When stannite Cu₂HgSe₄Sn (I-42m) (+4.5% shear, axes [001] and [110]) is calculated with PET-MAD-S 1.6+D3(BJ) (machine-learned potential), the energy relative to the unstrained cell is 4.226 meV/atom and the shear stress is 1.274 GPa.